Simulation summary

CdI2, sheet, -2% biaxial strain in its plane by HSE06@PBE => electron affinity 3.52 eV
In2TeSe, sheet, -1% biaxial strain in its plane by HSE06 => electron affinity 3.48 eV
Bi₂Sb₄Se₃Te₆, 2D form by PBE => electron affinity 4.46 eV
WSeTe, 2D form, uniaxial strain εxx = -0.5%, x ∥ shortest lattice vector by HSE06@PBE => electron affinity 3.09 eV
PbAsSe, 2D form by r²SCAN => electron affinity 5.01 eV
Sc2BiSbSe4Te2, sheet, -1% biaxial strain in its plane by r²SCAN (remark: doubtful) => electron affinity 3.13 eV
gallium telluride, 2D form by PBEsol+SOC => electron affinity 3.81 eV
FeGaO₂Cl₂, 2D form by HSE06 (remark: doubtful) => electron affinity 5.16 eV
Hf₄PtS₈TeSe, 2D form by HSE06@PBE (remark: doubtful: the k-points may have missed a band edge, or a crossing of bands) => electron affinity 4.72 eV
BiSb₃S₆, 2D form by LDA => electron affinity 5.46 eV
BiInSe₃, 2D form by HSE06@PBE => electron affinity 4.95 eV
Ga₂SeS, 2D form, ε_biax = +4.5% in plane by PBEsol (remark: doubtful) => electron affinity 4.43 eV
As₂Sb₂Se₃Te₃, 2D form by LDA (remark: doubtful) => electron affinity 4.94 eV
W₂SSe₃, 2D form by PBEsol (remark: doubtful) => electron affinity 3.48 eV
Pb₄S₂SeTe, 2D form by PBEsol (remark: doubtful) => electron affinity 3.14 eV
MoSTe, 2D form by AM05 (remark: doubtful) => electron affinity 3.31 eV
Ge₂SeTe, 2D form, uniaxial strain of -1% in the sheet plane, transverse to the shortest primitive vector by LDA => electron affinity 3.82 eV
Al₂SeS, 2D form by r²SCAN => electron affinity 3.87 eV
manganese iodide, 2D form, uniaxial strain εxx = -1%, x ∥ shortest lattice vector by PBEsol => electron affinity 4.22 eV
WMoS₂Se₂, 2D form by PBE => electron affinity 3.72 eV
PtMoSe₃Te, 2D form by r2SCAN+SOC (remark: doubtful) => electron affinity 5.28 eV
VReSe₂S₂, 2D form, uniaxial strain of +0.5% in the sheet plane, transverse to the shortest primitive vector by PBE (remark: doubtful) => electron affinity 4.31 eV
InGaSe₂, 2D form by PBEsol (remark: doubtful) => electron affinity 4.39 eV
Ga₄TeSeS₂, 2D form, ε_biax = +1% in plane by r²SCAN (remark: doubtful) => electron affinity 4.14 eV